Calculated properties

| formula | method | remark | result |
|---|---|---|---|
| a single C adatom on monolayer WSe2 | r2SCAN+rVV10 | the adatom is metastable, as it's lower once it enters or rearranges the surface | shortest distance to an W atom at the most stable adsorption site 2.07 Å; height above the topmost atom of the clean surface at the most stable adsorption site -1.66 Å; Bader charge at the most stable site -0.85 e; abs(m$_{s}$) of the adatom from Hirshfeld partitioning, lowest-energy adsorption site 0.00 μB |
| single adsorbed W atom on W(110) surface-alloyed with Zn to 25% of the top layer | r2SCAN+rVV10 | the added element's arrangement is assumed | adatom–W bond length (shortest) at the lowest-barrier diffusion transition state 2.33 Å; perpendicular height at the transition state for the most favourable hop, referenced to the clean surface's highest atom 1.53 Å; Bader charge at the transition state for the most favourable hop -0.09 e; magnitude of the adatom's Hirshfeld spin moment at the transition state of the lowest-barrier hop 0.54 μB |
| Co monomer on a monolayer of W strained pseudomorphically to Mo(110) | r2SCAN+rVV10 | functionals disagree on its spin; the added element's arrangement is assumed | adatom–W bond length (shortest) at the lowest-barrier diffusion transition state 2.40 Å; perpendicular height at the transition state for the most favourable hop, referenced to the clean surface's highest atom 1.93 Å; Bader charge at the transition state for the most favourable hop -0.11 e; magnitude of the adatom's Hirshfeld spin moment at the transition state of the lowest-barrier hop 1.98 μB |
| single Mo adatom on bare W-terminated WC(0001) | r2SCAN+rVV10 | - | adatom–W bond length (shortest) at the lowest-barrier diffusion transition state 2.43 Å; perpendicular height at the transition state for the most favourable hop, referenced to the clean surface's highest atom 1.91 Å; Bader charge at the transition state for the most favourable hop -0.12 e; magnitude of the adatom's Hirshfeld spin moment at the transition state of the lowest-barrier hop 0.00 μB |